| Formula | Space group | Theory | Result |
|---|---|---|---|
| monoclinic Ta2ThO7 | C2/m | r2SCAN meta-GGA | bulk modulus 188 GPa |
| tetragonal MoPa2CoO8 | I-4 | r²SCAN+U | electron mass (in the ab plane) 9.0 m_e; electron mass (along c) 7.3 m_e |
| trigonal PaCrPbO6 | P312 | HSE06 hybrid DFT | calculated band gap 2.86 eV |
| rhombohedral Au3Rb2CsSb2 | R-3m | r²SCAN+rVV10 | bulk modulus 22 GPa |